Calculated properties

cubic MnCo2Sn (space group #225), Pt atom occupying a Sn lattice site (Pt_{Sn}), 1-in-8 replacement; r²SCAN+rVV10; N(E) within ~0.4 eV of EF: 0.466 states/eV per atom; spin polarization near EF: 0.25 %; net spin magnetization integrated over the cell: 46.07 μ_B; max. atomic spin moment ms: 3.499 μ_B
rhombohedral Cr2AlC (space group #160), vanadium atom occupying a Cr lattice site (site 2 of 2), 1-in-14 replacement; vdW-DF2; N(E) within ~0.4 eV of EF: 0.845 states/eV per atom
Sc6Au5Ag (space group Cmmm); HSE06; N(E) within ~0.4 eV of EF: 0.514 states/eV per atom
hexagonal W3P2N (space group #190); r²SCAN; N(E) within ~0.4 eV of EF: 0.468 states/eV per atom
tetragonal Fe2MnSnN (space group #123), Ga atom occupying a Sn lattice site (Ga_{Sn}), doped with 25% gallium; LDA (remark: doubtful); N(E) within ~0.4 eV of EF: 1.179 states/eV per atom; spin polarization near EF: -2.76 %; net spin magnetization integrated over the cell: 0.648 μ_B
monoclinic Co2Ni3PtCu8 (space group #5); r²SCAN; N(E) within ~0.4 eV of EF: 0.700 states/eV per atom; spin polarization near EF: -48.58 %; max. atomic spin moment ms: 2.012 μ_B
tetragonal Fe5Co (space group #123), neutral Co-site vacancy (V_{Co}), periodic cell with 24 atoms; r²SCAN; N(E) within ~0.4 eV of EF: 0.577 states/eV per atom; spin polarization near EF: -41.77 %; net spin magnetization integrated over the cell: 57.71 μ_B; max. atomic spin moment ms: 2.887 μ_B
triclinic Fe9O10 (space group #2), neutral native Fe interstitial (Fe_{i}), periodic cell with 38 atoms; r²SCAN+rVV10 (remark: not the ground state); N(E) within ~0.4 eV of EF: 0.350 states/eV per atom; spin polarization near EF: -99.96 %; net spin magnetization integrated over the cell: 78 μ_B; max. atomic spin moment ms: 3.665 μ_B
tetragonal NiAu3 (space group #139), Pd atom occupying an Au lattice site (Pd_{Au}) (site 3 of 3), doped with 8.33% palladium; r²SCAN+rVV10 (remark: doubtful: the cells may be in different spin or electronic states, so their differences needn't come from the stated change); N(E) within ~0.4 eV of EF: 0.646 states/eV per atom
tetragonal Sc2HfRu3 (space group #123); MS0; N(E) within ~0.4 eV of EF: 0.610 states/eV per atom
trigonal HfCuSn (space group #157); r²SCAN+D3(BJ)-ATM+SOC; N(E) within ~0.4 eV of EF: 0.415 states/eV per atom
trigonal Ta2MoCo9 (space group #164), neutral Ta-site vacancy (V_{Ta}), periodic cell with 36 atoms; AM05; N(E) within ~0.4 eV of EF: 1.312 states/eV per atom
hexagonal ordered Hf0.5Zr0.5N (space group #187); MVS; N(E) within ~0.4 eV of EF: 0.241 states/eV per atom
orthorhombic MgLa2Sn8 (space group #65), Ge atom occupying a Sn lattice site (Ge_{Sn}) (site 2 of 3), 1-in-24 replacement; LDA; N(E) within ~0.4 eV of EF: 0.490 states/eV per atom
Sc8Se3S4 (space group C2/m); LDA; N(E) within ~0.4 eV of EF: 0.541 states/eV per atom
Mg5AgZn2 (space group I4/mcm), Cd substituting for Zn, 25% Cd; r²SCAN; N(E) within ~0.4 eV of EF: 0.304 states/eV per atom
W3ReS2Se6 (space group Pm); LDA; N(E) within ~0.4 eV of EF: 0.206 states/eV per atom
orthorhombic Ca2CuO3 (space group #71), Te atom occupying a Ca lattice site (Te_{Ca}), 1-in-10 replacement; HSE06; N(E) within ~0.4 eV of EF: 0.121 states/eV per atom
Mo2V2Se7Te (space group Cm); MS-B86bl; N(E) within ~0.4 eV of EF: 0.151 states/eV per atom; spin polarization near EF: -11.13 %; max. atomic spin moment ms: 1.171 μ_B
monoclinic HfZrTaTe6 (space group #8); rVV10; N(E) within ~0.4 eV of EF: 0.492 states/eV per atom; ΔH_mix relative to Hf2TaTe6 (C2/m) and Zr2TaTe6 (C2/m): -0.443 meV/atom
orthorhombic HfGaAlTl (space group #22); LDA; N(E) within ~0.4 eV of EF: 0.287 states/eV per atom
Au4MgIn7 (space group Immm), close pair; HSE06; N(E) within ~0.4 eV of EF: 0.284 states/eV per atom
tetragonal MgHfBi (space group #139), Zr atom occupying a Hf lattice site (Zr_{Hf}), 1-in-10 replacement; LDA; N(E) within ~0.4 eV of EF: 0.451 states/eV per atom
orthorhombic KTi2F7 (space group #65); HSE06; N(E) within ~0.4 eV of EF: 0.000 states/eV per atom; max. atomic spin moment ms: 0.803 μ_B
monoclinic Sr3Au9Ag2 (space group #12), Zn atom occupying an Au lattice site (Zn_{Au}) (8-fold site), 1-in-18 replacement; PBEsol; N(E) within ~0.4 eV of EF: 0.303 states/eV per atom
monoclinic BaMg7Al5 (space group #8), neutral native Al interstitial (Al_{i}), periodic cell with 26 atoms; sX-LDA; N(E) within ~0.4 eV of EF: 0.374 states/eV per atom
monoclinic HfTe4 (space group #15); MS-B86bl; N(E) within ~0.4 eV of EF: 0.255 states/eV per atom
tetragonal Rh4Pt (space group #87), neutral Pt-on-Rh antisite (Pt_{Rh}), periodic cell with 30 atoms; PBEsol; N(E) within ~0.4 eV of EF: 1.460 states/eV per atom
WMo14Al (space group P4/mmm), neutral Mo vacancy (site 3 of 5), 32-atom cell; v2-sregTM; N(E) within ~0.4 eV of EF: 0.721 states/eV per atom
ZrCu7Al5 (space group C2), neutral Cu vacancy (site 1 of 3), 26-atom cell; LAK; N(E) within ~0.4 eV of EF: 0.310 states/eV per atom
tetragonal PdCu2In (space group #123); r²SCAN+D3(BJ)-ATM; N(E) within ~0.4 eV of EF: 0.347 states/eV per atom
β-MoGe2, Sn atom occupying a Ge lattice site (Sn_{Ge}), 1-in-18 replacement; PBEsol; N(E) within ~0.4 eV of EF: 0.258 states/eV per atom